ωB97M-V/SMD//B3LYP-D4 predicts that the second transition state in the aqueous cleavage of the Si-Cl bond of SiCl2(OH)-Cl by water (helped by HF) (3 further explicit waters, etchant at 1 mol/L, associative path; at this point: 2 H transfers) has a WBI(Si–Cl_leaving) of 0.80, a charge of the central Si in Knizia's intrinsic atomic orbital scheme of 1.44 e and a charge of the departing Cl atom in the intrinsic atomic orbital basis of -0.38 e.
ωB97M-V/SMD//B3LYP-D4 predicts that the intermediate in the aqueous cleavage of the Si-Cl bond of SiCl3-Cl by HF2⁻ (3 further explicit waters, etchant at 1 mol/L, associative path; at this point: adduct) has a WBI(Si–Cl_leaving) of 0.80, a charge of the central Si in Knizia's intrinsic atomic orbital scheme of 1.29 e, a charge of the departing Cl atom in the intrinsic atomic orbital basis of -0.38 e and a Wiberg bond order of the new Si–F bond of 0.48.
ωB97M-V/SMD//B3LYP-D4 predicts that the second transition state in the aqueous cleavage of the Si-Cl bond of Si(OSiH3)2(OH)-Cl (a cluster model of SiO2 with leftover Cl) by water (helped by HF) (3 further explicit waters, etchant at 1 mol/L, associative path; at this point: Si-Cl breaks and H transfer) has a WBI(Si–Cl_leaving) of 0.32, a charge of the central Si in Knizia's intrinsic atomic orbital scheme of 1.85 e and a charge of the departing Cl atom in the intrinsic atomic orbital basis of -0.66 e.